Q: What does HSE06 (partly with r²SCAN force constants) + T-matrix and Boltzmann transport give for Ta on C's site in 4H-SiC (P63mc) (4H polytype, quasi-cubic (k) C site, charge +3, Ta relaxed off the site, like an interstitial beside a vacancy, no free-carrier scattering, 1e20 defects/cm³, averaged over directions) (remark: the same calculation in r2SCAN missed its lab check on dopants that give free carriers; the defect's scattering is probably a little low; from a small supercell, whose images affect the defect strongly)?
A: The lattice thermal conductivity (LTC) at T = 200 K is 137 W/(m·K), the lattice thermal conductivity (LTC) at T = 400 K is 78.4 W/(m·K) and the lattice thermal conductivity (LTC) at T = 600 K is 60.2 W/(m·K).